Simulation summary

At the LAK on r2SCAN geometries level, an O atom (bonded to 1 In, 1 Ga and 1 Zn; 2.82 Å from the defect) at an O vacancy (charge 0; the missing O was bonded to 2 In and 1 Zn; nearest metals In at 1.6 Å, In at 1.9 Å, Zn at 3.4 Å, Zn at 3.4 Å and Zn at 3.5 Å) in low-density a-InGaZnO₄ (ρ = 5.53 g/cm³) (remark: such values missed their lab check; a learned potential made the glass) shows a ¹⁷O quadrupole coupling constant (C_Q) of 4.84 MHz.

At the HSE06 on r2SCAN geometries level, an O atom (bonded to 2 In, 1 Ga and 1 Zn; 3.87 Å from the defect) at an O vacancy holding one H (charge -1; as H on metal; the missing O was bonded to 2 In and 1 Ga; nearest metals Ga at 1.5 Å, In at 1.7 Å, In at 2.3 Å, Ga at 3.8 Å and In at 3.9 Å) in amorphous In-Ga-Zn oxide (In:Ga:Zn = 2:1:1) (remark: such values missed their lab check; a learned potential made the glass; metals trap two of the electrons, and in HSE06 such forms are almost never as stable as charge +1) shows a ¹⁷O quadrupole coupling constant (C_Q) of 2.27 MHz.